We ran DFT (LDA) on orthorhombic B2CaO4 (space group Cccm, #66) (remark: doubtful) and found that its harmonic average of the effective mass of holes over crystal directions is 1.318 m0.
We ran DFT-r2SCAN on tetragonal Au2KP (space group I-42d, #122) (+0.75% biaxial strain in the (001) plane) and found that its harmonic average of the effective mass of holes over crystal directions is 0.346 m0, its E_strain is 0.208 meV/atom and its mean in-plane normal stress in the tension-positive convention is 0.169 GPa.
We ran DFT-PBEsol on rhombohedral Al5Ga2P7 (space group R3m, #160) and found that its harmonic average of the effective mass of holes over crystal directions is 0.319 m0.
When tetragonal ordered Zn0.5Hg0.5Se (space group P-4m2, #115) is calculated with PBEsol+D3(BJ) (remark: doubtful: the gap is so narrow that the bands may be inverted), the harmonic average of the effective mass of holes over crystal directions is 0.061 m0.
We ran optB88-vdW on rhombohedral As2CdNa4 (space group R-3m, #166) (+1.2% biaxial strain in the (0001) plane) and found that its harmonic average of the effective mass of holes over crystal directions is 0.638 m0, its E_strain is 1.370 meV/atom and its mean in-plane normal stress in the tension-positive convention is 0.625 GPa.
We ran DFT-r2SCAN on corundum-type Ga2O3 (+1.2% biaxial strain in the (10-10) plane) (remark: doubtful) and found that its harmonic average of the effective mass of holes over crystal directions is 1.291 m0.
We ran PBEsol+D3(BJ) on trigonal Br2GeLa2 (space group P-3m1, #164) (+2.25% shear strain between [1-100] and [11-20]) (remark: doubtful: the gap is so narrow that the bands may be inverted) and found that its harmonic average of the effective mass of holes over crystal directions is 0.829 m0.
We ran r²SCAN+D3(BJ) on monoclinic Br6C4 (space group C2/m, #12) (remark: doubtful) and found that its harmonic average of the effective mass of holes over crystal directions is 1.768 m0.
We ran WC on tetragonal BaClF (space group P4/nmm, #129) and found that its harmonic average of the effective mass of holes over crystal directions is 1.494 m0.
We ran DFT-PBEsol on Pb2ZnS2Se (space group Cmc21) (-1% biaxial strain in the (001) plane) and found that its harmonic average of the effective mass of holes over crystal directions is 0.856 m0, its E_strain is 1.469 meV/atom and its mean in-plane normal stress in the tension-positive convention is -0.798 GPa.
When SnSO3 (space group P21/m) (on the lattice of PbSO3) is calculated with DFT (LDA), the harmonic average of the effective mass of holes over crystal directions is 2.151 m0.
We ran HSE06+D3 on monoclinic N (space group C2/m, #12) (at 1.5 GPa) (remark: doubtful) and found that its harmonic average of the effective mass of holes over crystal directions is 3.935 m0.
When trigonal ordered CuGa0.5In0.5O2 (space group P-3m1, #164) is calculated with DFT-PBEsol (remark: doubtful), the harmonic average of the effective mass of holes over crystal directions is 2.884 m0.
When cubic LiRhSnZr (space group F-43m, #216) is calculated with DFT-PBEsol, the harmonic average of the effective mass of holes over crystal directions is 0.937 m0, the G_VRH is 72.14 GPa, the Young's modulus (Voigt–Reuss–Hill average) is 184.1 GPa, the C11 is 200.3 GPa and the C12 is 104.8 GPa.
When tetragonal AgFPbSe (space group P4/nmm, #129) (-2% biaxial strain in the (001) plane) is calculated with r²SCAN+rVV10, the harmonic average of the effective mass of holes over crystal directions is 0.819 m0.
When C22H10Cl4N2 (space group P-1) (at 4 GPa) is calculated with HSE06+D3(BJ) (remark: doubtful), the harmonic average of the effective mass of holes over crystal directions is 1.448 m0.